formula	case	theory	remark	result
free-standing (010) slab of polar orthorhombic (Pca21) ZrO<sub>2</sub> with 5 cation layers	polar axis along c, clean surfaces	one-shot HSE06 on r2SCAN+rVV10 orbitals and geometries	not checked against measurements; it may have no barrier to the lower form; only metastable; the k-mesh can miss a band edge	ionisation energy (face with the higher vacuum level) 8.04 eV; ionisation energy (face with the lower vacuum level) 7.99 eV; electron affinity (face with the higher vacuum level) 3.13 eV; electron affinity (face with the lower vacuum level) 3.08 eV; calculated band gap (counting any surface states) 4.91 eV
unsupported 6-cation-layer slab model of the brookite TiO<sub>2</sub> (001) surface	planes indexed using lattice constants 9.2, 5.4, 5.1 Å, after adsorption of 3 H<sub>2</sub>O on each face of the 50 Å² cell	PBEsol on r2SCAN+rVV10 geometries	the same calculation in r2SCAN+rVV10 missed its lab check	surface energy (mean of both faces, relative to the crystal and free H2O at 0 K) -0.04 J/m2; energy change from the bare film (per H2O taken up, negative if favorable) -1.115 eV